{"compound": "O/Ir(111) (ε = +6%)", "method": "PET-MAD (a learned potential)", "adsorption energy E_ads of O at 1/4 monolayer [eV]": -3.44, "differential O adsorption energy from 1/4 to 1/2 ML [eV]": -2.51, "E_ads(O) from 1/2 to 1 ML [eV]": -1.73, "ω⊥ of adsorbed O at θ = 1/4 ML [cm^-1]": 384}